Calculated properties

[r²SCAN+rVV10] BaBi₂Sb (P4/mmm): interband ε2 (3 eV) = 7.3, interband ε2 (5 eV) = 3.9
[r²SCAN] LaMg₁₁Pt (C2/m): interband ε2 (3 eV) = 9.6, interband ε2 (5 eV) = 2.4